spinel CdCr2S4 in Fd-3m by r²SCAN -> calculated Eg (direct) 1.43 eV
PbBiO₂I in #123 by HSE06 -> calculated Eg (direct) 2.08 eV, density 8.47 g/cc
Cd4I5Cl in P3m1 by HSE06 -> calculated Eg (direct) 2.76 eV
LBO (LiB3O5) in Pna21 by HSE06 -> calculated Eg (direct) 8.32 eV, density 2.47 g/cc, decomposition energy ΔEd (compound minus competing phases) 6 meV atom⁻¹; vs experiment: band gap = 7.78 eV (298 K, direct), density = 2.47 g/cm³ (298 K)
cubic Rb₂AgSbCl₆ by HSEsol -> calculated Eg (direct) 3.18 eV, density 3.49 g/cc, decomposition energy ΔEd (compound minus competing phases) 14 meV atom⁻¹
ullmannite-type IrSbSe by GGA-PBE -> calculated Eg (direct) 1.34 eV
NaSr2GdTe4 in I4/mmm by r²SCAN+rVV10 -> calculated Eg (direct) 1.74 eV
Rb₄Ti₃F₁₃ (rubidium titanium fluoride) in #119 by r²SCAN+U -> calculated Eg (direct) 1.75 eV
RhNbO4 in Cmmm by HSE06 -> calculated Eg (direct) 1.85 eV
Li₃CaVN₃ (lithium calcium vanadium nitride) in #12 by HSE06 -> calculated Eg (direct) 1.38 eV
matlockite-type SrClF by HSE06 -> calculated Eg (direct) 7.36 eV
MgTeO₄ in #14 by HSE06 -> calculated Eg (direct) 3.30 eV
CsLi₃Hg₂S₄ (cesium lithium mercury sulfide) in #67 by HSE06 -> calculated Eg (direct) 2.37 eV
NbIBr₃ in #5 by HSE06 -> calculated Eg (direct) 1.32 eV
Ag2AcBS4 in I-42m by HSE06 -> calculated Eg (direct) 1.55 eV
UO2 in Cmce by r²SCAN -> calculated Eg (direct) 0.51 eV; vs experiment: UO2 (fluorite, Fm-3m): optical gap = 2.0 eV (approximate value)
Cs2BiOF3 in Pmc21 by HSE06 -> calculated Eg (direct) 4.15 eV
K3AuO2 in Pnnm by HSE06 -> calculated Eg (direct) 3.20 eV, density 4.23 g/cc, decomposition energy ΔEd (compound minus competing phases) -94 meV atom⁻¹
LiClO₄ in #62 by r²SCAN0 -> calculated Eg (direct) 9.97 eV, density 2.54 g/cc, decomposition energy ΔEd (compound minus competing phases) 96 meV atom⁻¹; vs experiment: density = 2.4284 g/cm³ (298 K)
HgAuSBr in Pbcm by HSE06 -> calculated Eg (direct) 2.80 eV
RbTlS₂ (rubidium thallium sulfide) in #140 by r²SCAN+rVV10 -> calculated Eg (direct) 1.78 eV
Fr2AgBi in Cmcm by r²SCANh -> calculated Eg (direct) 1.07 eV, density 6.82 g/cc
Cu₂GaAlS₄ (copper gallium aluminum sulfide) in #112 by HSE06 -> calculated Eg (direct) 2.20 eV
BaPtO₃ (barium platinum oxide) in #186 by HSE06 -> calculated Eg (direct) 3.79 eV